Simulation summary

| crystal | symmetry | system | theory | density of states within about 0.4 eV of the Fermi level [states/eV per atom] |
|---|---|---|---|---|
| Pd$_5$SnSi | P4/mmm | zinc-on-silicon substitution, substitution level 1/4 | hybrid DFT (HSE06) | 0.191 |
| V$_4$Mo$_5$ | C2/m | - | DFT (PBEsol) | 0.681 |